1. FeAgK2Cl6 (P21/c): r2SCAN+U+rVV10 effective electron mass in the b direction 2.5 mₑ, electron effective mass m_e* at 3° from a 3.0 mₑ, effective electron mass at 3° to the ab-plane normal 5.8 mₑ
2. C14H13N3O4S2 (P-1): r2SCAN+rVV10 average Bader volume of C 9.4 Å^3, average Bader volume of H 5.7 Å^3, average Bader volume of O 17.0 Å^3, average Bader volume of N 13.5 Å^3, average Bader volume of S 14.8 Å^3
3. CuTl2ICl3 (Immm): r2SCAN+rVV10 calculated E_gap 0.00 eV
4. FeH10C8O12 (P-1): r2SCAN+U+rVV10 shifted to the HSE06 gap direct-transition absorption onset at α = 1 × 10⁴ cm⁻¹ 2.92 eV, calculated offset of the absorption onset above the band gap 0.08 eV, direct-transition absorption onset at α = 10 × 10⁴ cm⁻¹ 3.28 eV, direct optical absorption coefficient α at λ = 589 nm 0.00 per μm, ideal solar cell efficiency for a 0.5 μm thick absorber with direct absorption only 4.2 %
5. FrSbCl4 (C2/m): r2SCAN+rVV10 energy above hull (E_hull) 11 meV per atom, ρ 4.33 g/cm³, E_form (SOC) -1.545 eV/atom
6. FeSi4P4 (P1): r²SCAN elastic tensor component C11 225 GPa, elastic tensor component C12 57.8 GPa, elastic tensor component C13 77.0 GPa, elastic tensor component C22 258 GPa, elastic tensor component C23 41.9 GPa, elastic tensor component C33 243 GPa
7. CaSnWO6 (P-31c): r²SCAN effective mass of electrons in the (001) plane 0.61 mₑ, electron m* (∥ c) 38 mₑ
8. Sn3NpLi2Se6 (C2/m): r2SCAN+rVV10 shifted to the HSE06 gap calculated offset of the absorption onset above the band gap 0.19 eV, direct-transition absorption onset at α = 10 × 10⁴ cm⁻¹ 1.52 eV, direct optical absorption coefficient α at λ = 589 nm 11 per μm, ideal solar cell efficiency for a 0.5 μm thick absorber with direct absorption only 26.6 %